Computed values

When tetragonal ZnHgSe2 (P-4m2) is calculated with revPBE+D3, the ZnSe–HgSe mixing energy (F-43m endmembers as reference) is 7.661 meV atom⁻¹. When cubic Zn3HgSe4 (P-43m) is calculated with revPBE+D3, the ZnSe–HgSe mixing energy (F-43m endmembers as reference) is 10.43 meV atom⁻¹.